We ran r²SCAN on interstitial H in a-InGaZnO4 at a reduced density of 4.75 g/cm³ (remark: a learned potential made the glass; the activation energy is too high, to judge by measurements) and found that its sample-to-sample standard deviation of the long-range migration barrier out of the deepest site, charge state +1 is 0.18 eV.